Formula; Space group; System; Functional; Remark; Result
Pb2SBr2; Cmcm; -; r2SCAN+rVV10; -; hole conductivity effective mass (directional harmonic mean) 0.840 m0
SrSnS2; Pmn21; (100) surface, 8.3 Å film; HISS; -; ionization potential 5.00 eV
Cd2Ge2P3As; C2; -; PET-MAD-S 1.6 (machine-learned potential); -; "isotropic shear modulus μ (Hill approximation) 33.24 GPa; VRH-averaged elastic modulus E 85.74 GPa; Γ-point frequency of the computational cell's topmost phonon branch 365.2 cm⁻¹; Voigt-Reuss-Hill Poisson ratio ν_VRH 0.290; v_L (polycrystal) 4.822 km s⁻¹; polycrystalline transverse sound velocity 2.625 km s⁻¹"
Ca2Pd4InSn; P-3m1; (10-10) surface, 7.9 Å film; r2SCAN; -; E_vac − E_F 3.43 eV
AuInSb; P3m1; point defect V_In^{0}, 27-atom cell; HSEsol; -; near-Fermi-level density of states (DOS, window half-width ≈ 0.4 eV) 0.433 states/eV per atom
Zr3GeO8; I-42m; point defect Cu_Zr (4-fold site), 1 in 12; r2SCAN50; doubtful; computed largest gap near E_F 5.598 eV
BiSbTe2Se; -; isolated sheet; PBEsol; -; "computed largest gap near E_F 0.637 eV; computed occupied-unoccupied gap 0.637 eV"
AuInSn; F-43m; (110) surface, 7.0 Å film; PBEsol; -; surface energy per unit area 0.66 J m⁻²
β-nickel monoaluminide; -; point defect Hf_Ni, 1 in 16; HISS; -; near-Fermi-level density of states (DOS, window half-width ≈ 0.4 eV) 0.343 states/eV per atom
ZrAuGa; P63mc; (11-20) surface, 6.5 Å film; HSE06; -; near-Fermi-level density of states (DOS, window half-width ≈ 0.2 eV) 0.739 states/eV per atom
HfTaNb6; Amm2; -; N12; -; near-Fermi-level density of states (DOS, window half-width ≈ 0.4 eV) 1.427 states/eV per atom
ZrCoSi; P21/m; point defect As_Si (next to 3 Co and 6 Zr), 1 in 12; r2SCAN; -; energy of substitution -0.46 eV